We ran r²SCAN on MgCdSi2Sb4 (I-4) and found that its modulus of rigidity is 24 GPa and its Young's modulus is 63 GPa. We ran r²SCAN on tetragonal Ba6Ga2O10 (I4/m, #87) and found that its modulus of rigidity is 25 GPa and its Young's modulus is 67 GPa.